Calculated properties

DFT-r2SCAN run on ordered Mg0.75Zn0.25Se0.5Te0.5 (Pmm2) finished: cell volume per atom = 28.8 Å³ per atom
PET-OMat-S (machine-learned potential) run on Ga3RhCoMg2 (Cm), (1,1) superlattice finished: cell volume per atom = 16.4 Å³ per atom
DFT-PBEsol run on AgAuC2O6 (R32), 2 + 2 superlattice finished: cell volume per atom = 11.4 Å³ per atom
MACE-MPA-0 (machine-learned potential) run on Pb2Ir3Co3Ca4 (R-3m), (1,1) superlattice finished: cell volume per atom = 19.4 Å³ per atom
DFT-HSE06 run on SnThS3 (P21/m) finished: cell volume per atom = 25.1 Å³ per atom
DFT-PBEsol run on AlCo4Mn2Ge (P4/mmm), (1,1) superlattice finished: density of electronic states g(E) within roughly 0.4 eV on either side of the Fermi level = 0.483 states/eV per atom, near-E_F spin polarization = 72.08 %, max. atomic spin moment m_s = 2.804 Bohr magnetons, spin-orbit-induced magnetic anisotropy energy (positive for an easy axis) = 0.002 meV/atom, magnetocrystalline anisotropy energy density (positive for an easy axis) = 0.024 MJ/m³, orbital contribution to the magnetic moment of the most magnetic element = 0.015 Bohr magnetons
PBEsol+DMFT run on MoNbB4 (P6/mmm), (2,2) superlattice finished: largest paramagnetic-state d-shell local moment at long times = 0.150 Bohr magnetons, largest instantaneous d-shell magnetic moment = 1.748 Bohr magnetons, quasiparticle mass enhancement factor m*/m_b = 1.104
DFT-HSE06 run on BiGa2CoLa (P4/mmm) finished: theoretical E_g = 0.00 eV
DFT-r2SCAN run on Zn4CuCaBaGe3 (P-4m2), (2,2) superlattice finished: density = 6.062 g/cm3, average nearest-neighbor distance ⟨d_NN⟩ = 2.676 angstrom, lattice constant a = 4.275 angstrom, c-axis lattice parameter = 21.59 angstrom, average distance from Ca to its 16 nearest neighbors = 3.317 angstrom, average distance from Ba to its 16 nearest neighbors = 3.417 angstrom
DFT-HSE06 run on potassium ytterbium diselenide (P63/mmc) finished: density = 5.467 g/cm3, average nearest-neighbor distance ⟨d_NN⟩ = 2.949 angstrom, lattice constant a = 4.116 angstrom, c-axis lattice parameter = 15.32 angstrom, average distance from K to its 6 nearest neighbors = 3.301 angstrom
PET-OMat-S (machine-learned potential) run on BiIn2Cd2SbSe2 (Pm), (1,1) superlattice finished: cell volume per atom = 34.4 Å³ per atom
DFT-r2SCAN run on Bi2SnAl2 (I4/mmm) (remark: doubtful: it relaxed to a cell whose proportions differ from the given one's by over 8%) finished: density of electronic states g(E) within roughly 0.4 eV on either side of the Fermi level = 0.546 states/eV per atom